DFT results

[r²SCAN+rVV10] ZrO₂ (polar orthorhombic Pca2₁) doped with Y on 6.25% of the cation sublattice and charge-balanced by vacancies on 1.56% of O sites, (111) film at +2% biaxial strain, one quasi-random Zr30Y2O63 cell, uniform polarization reversal with the polar and spacer layers swapping roles: volume per cation site (at the transition state) = 34.80 Å³, calculated band gap (at the transition state) = 4.00 eV
[r²SCAN+rVV10] antipolar Pbca-HfO₂ with 3.12% of the host cations replaced by aluminum and 3.12% by tantalum, stress-free, one quasi-random Hf30AlTaO64 cell: volume per cation site = 32.60 Å³
[r²SCAN+rVV10] zinc blende GaN with Mg on 4.17% of the cation sites and Zr on 4.17% of the cation sites, stress-free, one quasi-random Ga44Mg2Zr2N48 cell: volume per cation site = 23.07 Å³
[r²SCAN+rVV10] wurtzite-structure GaN with 16.7% of its cation sites occupied by Sb, stress-free, one quasi-random Ga40Sb8N48 cell: volume per cation site = 24.15 Å³, c/a ratio = 1.615, mean internal parameter u = 0.3717